{"formula": "W4SnS10", "sg": "Cm, monoclinic", "case": "2D form, number of layers: 2", "xc": "r²SCAN+rVV10", "remark": "doubtful", "electron affinity (EA) [eV]": 5.58}
{"formula": "NbMo5(010)", "sg": "C2/m, monoclinic", "case": "d_slab = 4.5 Å", "xc": "r²SCAN", "average nearest-neighbor distance [Å]": 2.555, "film thickness (nucleus to nucleus) [Å]": 2.312, "smallest interatomic separation [Å]": 2.516}
{"formula": "Ti3VC2P2(11-20)", "sg": "P3m1, trigonal", "case": "d_slab = 7.8 Å", "xc": "PET-MAD-S 1.6 (machine-learned potential)", "surface formation energy [J/m²]": 2.64}
{"formula": "Ta2W3S9Se", "sg": "R3m, rhombohedral", "case": "V_S⁰ (site 5 of 9), 45-atom host supercell", "xc": "optB88-vdW", "mean density of states in a window of roughly ±0.4 eV centred on EF [states/eV per atom]": 0.255}
{"formula": "L12 NbRu3", "sg": "Pm-3m", "case": "Cr substituting for Nb, 1 in 8", "xc": "r²SCAN-L", "mean density of states in a window of roughly ±0.4 eV centred on EF [states/eV per atom]": 1.082}
{"formula": "CsAg3Se2", "sg": "C2/m, monoclinic", "case": "V_Se⁰ (site 2 of 2), relative to the pure elements, supercell of 36 atoms", "xc": "LDA", "remark": "doubtful: it includes the strain energy of another functional's geometry", "E_form [eV]": 1.90}
{"formula": "TiV3C2Ge2", "sg": "P3m1, trigonal", "case": "Vac_V⁰ (site 3 of 3), relative to the pure elements, supercell of 32 atoms", "xc": "PET-MAD-S 1.6 (machine-learned potential)", "E_form [eV]": 3.27}
{"formula": "Zr4RuRh(101)", "sg": "P4/mmm, tetragonal", "case": "d_slab = 15.6 Å", "xc": "HSE06", "remark": "doubtful: it includes the strain energy of another functional's geometry", "surface formation energy [J/m²]": 2.08}
{"formula": "La2TaIr3Si4", "sg": "P-4m2", "xc": "HISS", "mean density of states in a window of roughly ±0.4 eV centred on EF [states/eV per atom]": 0.436}
{"formula": "Sr3Ni4Cu4", "sg": "I-42m", "case": "Ca substituting for Sr, 1 in 9", "xc": "PET-MAD-S 1.6 (machine-learned potential)", "substitution energy [eV]": -0.11}
{"formula": "Na2Li2IrO4", "sg": "C2/m, monoclinic", "xc": "mTASK", "total magnetic moment per atom [μB per atom]": 0.11}
{"formula": "V3Ir(110)", "sg": "Fm-3m, cubic", "case": "d_slab = 10.5 Å", "xc": "r²SCAN", "mean density of states in a window of roughly ±0.2 eV centred on EF [states/eV per atom]": 0.886}
{"formula": "Sc4N2Se3", "sg": "C2/m, monoclinic", "case": "Sc_i⁰, 27-atom host supercell", "xc": "r²SCAN", "maximum host-atom displacement [Å]": 0.339}
{"formula": "6R-tantalum disulfide", "case": "C_S (site 3 of 4), 1-in-16 replacement", "xc": "vdW-DF2", "mean density of states in a window of roughly ±0.4 eV centred on EF [states/eV per atom]": 0.476}
{"formula": "Ca2VO4", "sg": "Pbam", "case": "(010) surface, 4.6 Å film", "xc": "TASK", "maximum spin magnetic moment on a single atom [μB]": 1.156}
{"formula": "ordered HfS1.6Se0.4", "case": "V_Hf⁰ (next to 4 S and 2 Se) in a sheet, 30-atom host supercell", "xc": "r²SCAN", "remark": "doubtful: the cell, or its vacuum, may be too small for this result", "vacuum work function [eV]": 6.75}